Computed values

compound, symmetry, case, method, result
ScIn3AlN5, Imm2, "+3% biaxial strain in the (001) plane, other dimensions held", MACE-MPA-0 (machine-learned potential), E_strained − E_unstrained 21.91 meV/atom; ⟨σ∥⟩ (tension positive) 7.532 GPa
ZnCd2S2Se, "P3m1, #156", -, LDA, hole effective mass (harmonic mean over directions) 0.265 m_0
Sn3PdSr, "I4mm, #107", -, AM05, density of states within about 0.2 eV of the Fermi energy 0.344 states/eV per atom
FeCaSrH6, "F-43m, #216", -, HSE06, formation energy from the elements -0.53 eV/atom